Computed values

tetragonal BiOCl (P4/nmm) (+1.5% uniaxial strain along [110]) was studied in PBE+D3(BJ), where its average strain perpendicular to the loading direction equals -0.526 %.
rhombohedral HfSiC2 (R3m) (+0.5% uniaxial strain along [1-100]) was studied in PBE, where its average strain perpendicular to the loading direction equals -0.107 %.
Within LDA, hexagonal TiSiO4 (P-6m2) (+2% uniaxial strain along [1-100]) is found to have an average strain perpendicular to the loading direction of -0.800 %.
BaCuF4 (Cmc21) (+1% uniaxial strain along [100]) was studied in PBEsol (remark: doubtful), where its average strain perpendicular to the loading direction equals -0.456 %.
orthorhombic FeCoPtNi (Pmmm) (+0.8% uniaxial strain along [001]) was studied in PBEsol (remark: doubtful), where its average strain perpendicular to the loading direction equals -0.277 %.
tetragonal NbRuCoAl (P4mm) (+2% uniaxial strain along [001]) was studied in PBEsol, where its average strain perpendicular to the loading direction equals -0.692 %.
β′-NbRu (-1% uniaxial strain along [110]) was studied in PBEsol, where its average strain perpendicular to the loading direction equals 0.402 %.
Within PBEsol, trigonal BaSrPt2As2 (P-3m1) (-2% uniaxial strain along [11-20]) is found to have an average strain perpendicular to the loading direction of 0.758 %.
Sn2S2SeTe (P3m1) (-1.5% uniaxial strain along [0001]) was studied in PBE+D3(BJ), where its average strain perpendicular to the loading direction equals 0.206 %.
Within PBE+D3(BJ), MoVS3Se (P3m1) (-0.75% uniaxial strain along [1-100]) is found to have an average strain perpendicular to the loading direction of 0.150 %.
wurtzite GaN (P63mc) (+2% uniaxial strain along [1-100]) was studied in PBEsol, where its average strain perpendicular to the loading direction equals -0.474 %.
tetragonal Ti2V2Mn2FeCo (P4mm) (+2% uniaxial strain along [001]) was studied in PBEsol, where its average strain perpendicular to the loading direction equals -0.491 %.
Within PBEsol, tetragonal Mg2SSe (P-4m2) (+0.5% uniaxial strain along [110]) is found to have an average strain perpendicular to the loading direction of -0.210 %.
Within PBE, hexagonal NbTaP2 (P-6m2) (-3% uniaxial strain along [1-100]) is found to have an average strain perpendicular to the loading direction of 0.800 %.
Within PBEsol, hexagonal CaMg9Co2 (P6/mmm) (+1.6% uniaxial strain along [1-100]) is found to have an average strain perpendicular to the loading direction of -0.613 %.
Within PBEsol, trigonal CaMg2Bi2 (P-3m1) (-4.5% uniaxial strain along [11-20]) is found to have an average strain perpendicular to the loading direction of 1.287 %.
Within PBE, trigonal Sr2H3I (P-3m1) (+1% uniaxial strain along [1-100]) is found to have an average strain perpendicular to the loading direction of -0.266 %.
Al4ZrC4 (P-3m1) (+1% uniaxial strain along [1-100]) was studied in r2SCAN, where its average strain perpendicular to the loading direction equals -0.216 %.
MgZnO2 (P3m1) (+0.8% uniaxial strain along [0001]) was studied in PBE, where its average strain perpendicular to the loading direction equals -0.240 %.
Within r2SCAN, hexagonal ZrCo6Ge3Si3 (P-6m2) (+1.6% uniaxial strain along [1-100]) is found to have an average strain perpendicular to the loading direction of -0.313 %.
trigonal Cd4HgS5 (P3m1) (-1.6% uniaxial strain along [0001]) was studied in PBEsol, where its average strain perpendicular to the loading direction equals 0.533 %.
trigonal Ti2HfCN2 (P3m1) (+2% uniaxial strain along [0001]) was studied in PBE, where its average strain perpendicular to the loading direction equals -0.471 %.
Within PBEsol, trigonal HfWCN (P3m1) (+1% uniaxial strain along [0001]) is found to have an average strain perpendicular to the loading direction of -0.160 %.
tetragonal MnFe3Pd2Pt2 (P4mm) (-3.6% uniaxial strain along [001]) was studied in PBE, where its average strain perpendicular to the loading direction equals 1.524 %.